Compound  Case  Theory  Remark  Result
thermal ALD of Ru on Ru(0001) from Ru(EtCp)2, then chd  doses: 10 Pa for 2 s then 100 Pa for 10 s, with 5 s purges, chd: 1,3-cyclohexadiene  a mean-field microkinetic model on optB88-vdW//rev-vdW-DF2 (worse than guessing on published processes)  this model missed its lab check; the model has no sink for the precursor's carbon, so any that stays limits growth; no growth of Ru, with solid C favoured; that may be false, as this functional puts deposition too far uphill  net growth per cycle (GPC) of Ru at 100 °C 0.00 atoms/nm²; net growth per cycle (GPC) of Ru at 200 °C 0.00 atoms/nm²; net growth per cycle (GPC) of Ru at 300 °C 0.00 atoms/nm²; net growth per cycle (GPC) of Ru at 400 °C 0.00 atoms/nm²
thermal ALD of RuSi on Ru/Si-terminated CsCl-type RuSi(110) from Ru(tmm)(CO)3, then SiH2I2  doses: 10 Pa for 2 s then 100 Pa for 10 s, with 5 s purges, tmm: trimethylenemethane  a mean-field microkinetic model on RPBE//rev-vdW-DF2 (worse than guessing on published processes)  this model missed its lab check; the model has no sink for the precursor's carbon, so any that stays limits growth; no growth of RuSi; that may be false, as this functional puts deposition too far uphill  net growth per cycle (GPC) of Ru at 100 °C 0.00 atoms/nm²; net growth per cycle (GPC) of Si at 100 °C 0.00 atoms/nm²; net growth per cycle (GPC) of Ru at 200 °C 0.00 atoms/nm²; net growth per cycle (GPC) of Si at 200 °C 0.00 atoms/nm²; net growth per cycle (GPC) of Ru at 300 °C 0.00 atoms/nm²; net growth per cycle (GPC) of Si at 300 °C 0.00 atoms/nm²